First-principles data

compound; case; functional; remark; result
O vacancy near the amorphous SiO2/amorphous InGaZnO4 interface; d = 0.8 Å from interface 1 into a-InGaZnO4, first shell 1 Ga / 1 In / 1 Si, EF = EV (a-InGaZnO4), μ ref. O2 molecule; DFT-HSE06; "one site in one model; not checked against measurements"; "formation energy (charge +1) 2.31 eV; formation energy (charge 0) 4.92 eV"
gas-phase reaction Ta(NtBu)(NEtMe)3 + H2 → Ta(NtBu)H(NEtMe)2 + HNEtMe; -; ωB97M(2)//PBE0-D3(BJ); not checked against measurements; activation enthalpy at 298 K (one step, from separated reactants) 102.2 kJ/mol
HCl on TiN(111) with surface NH groups at full coverage in the next nitrogen lattice positions; coverage 1.08 per nm², reacted: split into Cl (unbound) and H (on N), 1 Cl-H bond opened; rev-vdW-DF2; "not checked against measurements; an idealized termination; other products may be lower"; reactive adsorption energy from the gas (negative if exothermic) -0.68 eV
bare m-HfO2(001) surface; ordered monolayer of the sulfonic acid C12H26O3S (R-SO3H → RSO3* + H*, R = dodecyl, H* on a surface anion), molecules packed at 3.79 per nm², 1 to a cell; rev-vdW-DF2; not checked against measurements; "reaction energy per molecule (from the uncoated surface and the gas, negative if favourable) -3.79 eV; reaction energy per area (from the uncoated surface and the gas, negative if favourable) -14.4 eV/nm²"